First-principles data

OH-terminated α-cristobalite SiO₂(101) with 4.9 single Si-OH groups per nm², band of the O-H stretch of OH bonded to Hf (the highest in wavenumber of 3 such; one mode per cell) at the reacting site before the step Hf-O-H* + GaMe3 → Hf-O-GaMe2* + CH4 (earlier: HfCl4 binds at O-H and loses Cl as HCl, then H2O replaces the grafted group's Cl with OH, releasing HCl (three times)), 1.6 nm² per periodic cell by r²SCAN+rVV10 (remark: such values missed their lab check in r2SCAN+rVV10) => harmonic frequency ω 3928 cm^-1, Morse estimate of the anharmonic vibrational wave number 3743 cm^-1, harmonic frequency ω of the deuterated analog (D for H) 2864 cm^-1